First-principles data

Na2ScBiS4 [P2/m] | r2SCAN | average distance from the Bi site to its 6 nearest neighbors 2.791 angstrom